First-principles data

| Formula | Symmetry | Method | Shear modulus [GPa] | Elastic modulus (E) [GPa] |
|---|---|---|---|---|
| Th2SiTe2 | R-3m, no. 166 | r2SCAN+rVV10 | 18 | 46 |
| TlNdP2S7 | P21/c, no. 14 | r2SCAN+rVV10 | 14 | 36 |